Calculated properties

compound, space group, case, functional, result
As1 Ga2 In1 Sb2, Imm2, -, r2SCAN, computed band gap 0.28 eV
VW2NbS8, P3m1, "+2.25% biaxial strain in the (0001) plane, other dimensions held", PBE+D3(BJ), mean distance to the nearest neighbour 2.423 Å; shortest distance from V to its first shell of neighbours 2.375 Å; longest distance from V to its first shell of neighbours 2.380 Å